According to rev-vdW-DF2, BaSn2N2 (R-3m) has a polycrystalline shear modulus in the Voigt-Reuss-Hill approximation of 27.95 GPa, a Young's modulus (Voigt–Reuss–Hill average) of 70.91 GPa, a second-order elastic constant C$_{11}$ of 111.4 GPa, a second-order elastic constant C$_{12}$ of 55.15 GPa, a second-order elastic constant C$_{13}$ of 38.75 GPa and a second-order elastic constant C$_{33}$ of 43.58 GPa.

At the DFT (PBEsol) level, Ag2 Cu1 O6 Sc1 Y2 (C2) shows a polycrystalline shear modulus in the Voigt-Reuss-Hill approximation of 35.43 GPa, a Young's modulus (Voigt–Reuss–Hill average) of 97.18 GPa, a highest Gamma-point phonon wavenumber of the calculated cell of 637.7 1/cm, an excess enthalpy over a mechanical mixture of C2/m Y$_{2}$ScCu$_{3}$O$_{6}$ and C2/m Y$_{2}$ScAg$_{3}$O$_{6}$ of 12.85 meV per atom, an isotropic Poisson ratio (VRH) of 0.372 and a speed of sound (longitudinal, polycrystalline) of 5.585 km s⁻¹.

According to rVV10, F1 O2 Pb1 Sb1 (P2$_{1}$/m) has a polycrystalline shear modulus in the Voigt-Reuss-Hill approximation of 17.10 GPa, a Young's modulus (Voigt–Reuss–Hill average) of 42.67 GPa and an isotropic Poisson ratio (VRH) of 0.247.

At the PET-OMAD-S (machine-learned potential) level, Ca1 P2 Zr1 (R$\bar{3}$m) shows a polycrystalline shear modulus in the Voigt-Reuss-Hill approximation of 52.61 GPa, a Young's modulus (Voigt–Reuss–Hill average) of 130.3 GPa, a second-order elastic constant C$_{11}$ of 152.6 GPa, a second-order elastic constant C$_{12}$ of 41.25 GPa, a second-order elastic constant C$_{13}$ of 56.98 GPa and a second-order elastic constant C$_{33}$ of 131.8 GPa.